Computed values

Task: estimate the vdW-DF-cx result for Bi2In2Te5 (space group P-3m1).
Answer: magnetic moment 0.00 μB/atom

Task: estimate the DFT (r2SCAN) result for BiInTe (space group P-3m1).
Answer: bulk modulus 18 GPa

Q: What does r2SCAN+rVV10 give for the half-Heusler lithium zinc phosphide(110) surface?
A: The surface energy is 0.81 J/m2.

Task: estimate the DFT (r2SCAN) result for the LaGeBi(041) surface (space group Cmcm).
Answer: work function 4.24 eV

Q: What does hybrid DFT (HSE06) give for yttrium monoaluminate (space group P63cm)?
A: The theoretical band gap is 5.71 eV.

Q: What does DFT (r2SCAN) give for the CePt4B(10-10) surface (space group P6/mmm)?
A: The surface energy is 1.57 J/m2.

Q: What does r2SCAN+rVV10 give for Hg4CdTeSe4 (space group I-4m2)?
A: The elongation of the equilibrium shape is 1, the flatness of the equilibrium shape is 1.373, the share of the equilibrium shape on its main form of face is 42 %, the mean surface energy of the equilibrium shape is 0.30 J/m², the formation energy of a 5 nm particle is -0.232 eV per atom and the sphericity of the equilibrium shape is 0.90.

Q: What does r2SCAN+rVV10 give for Zr3TiO8 (space group P1)?
A: The density is 5.48 g/cm³, the energy above competing phases is 23 meV/atom and the cohesive energy is 7.48 eV/atom.